Calculated properties

chalcopyrite ZnGeAs2 (I-42d), Ta substituting for Ge, 1 in 8
functional: PBEsol
total magnetic moment per cell: 0.926 Bohr magnetons
maximum spin magnetic moment on a single atom: 0.397 Bohr magnetons

Mg₂InSbN₄ (Pmn2₁, orthorhombic), Ge dopant on a Sb site (Ge_Sb), 1 in 4
functional: LDA
remark: doubtful: the moment doesn't fit the electron count, so bands are partly filled on this k-mesh
total magnetic moment per cell: 0.863 Bohr magnetons
maximum spin magnetic moment on a single atom: 0.183 Bohr magnetons

gupeiite (Fe₃Si), Li dopant on a Si site (Li_Si), 1 in 8
functional: LDA
remark: doubtful
total magnetic moment per cell: 30.79 Bohr magnetons

natisite-type Na₂TiGeO₅, In dopant on a Ge site (In_Ge), 1 in 4
functional: r2SCAN
total magnetic moment per cell: 1 Bohr magnetons
maximum spin magnetic moment on a single atom: 0.097 Bohr magnetons

ZnMoO₄ (P2/c, monoclinic), Ta dopant on a Mo site (Ta_Mo), 1 in 4
functional: r2SCAN
total magnetic moment per cell: 1 Bohr magnetons
maximum spin magnetic moment on a single atom: 0.144 Bohr magnetons

LaInF₆ (Fm3̄m, cubic), neutral H interstitial defect (Hᵢ), 32-atom cell
functional: r2SCAN
total magnetic moment per cell: 1 Bohr magnetons

Sr₂MnWO₆ (P2₁/c, monoclinic), neutral Sr monovacancy (V_Sr), 40-atom cell
functional: PBEsol+U
remark: not the ground state
total magnetic moment per cell: 18 Bohr magnetons
maximum spin magnetic moment on a single atom: 4.403 Bohr magnetons

La₄Ni₃O₈ (I4/mmm, tetragonal), W dopant on a Ni site (W_Ni) (site 1 of 2), 1 in 6
functional: M06-SX
total magnetic moment per cell: 7.996 Bohr magnetons

Cd₃ZnS₂Te₂ (P3m1, trigonal), neutral Zn monovacancy (V_Zn), 32-atom cell
functional: BEEF-vdW
remark: doubtful
total magnetic moment per cell: 0.223 Bohr magnetons
maximum spin magnetic moment on a single atom: 0.054 Bohr magnetons

15R-ZnS (R3m), Nb substituting for Zn (site 4 of 5), 6.67% Nb
functional: r2SCAN
total magnetic moment per cell: 2.992 Bohr magnetons

Ba2RuInO6 (Fm-3m), Hg substituting for In, 1 in 4
functional: r²SCAN+rVV10
remark: not the ground state
total magnetic moment per cell: 11 Bohr magnetons
maximum spin magnetic moment on a single atom: 1.760 Bohr magnetons

arsenopyrite-type IrN₂, Cr dopant on an Ir site (Cr_Ir), 1 in 16
functional: PBEsol
remark: doubtful: the moment doesn't fit the electron count, so bands are partly filled on this k-mesh
total magnetic moment per cell: 2.245 Bohr magnetons
maximum spin magnetic moment on a single atom: 1.883 Bohr magnetons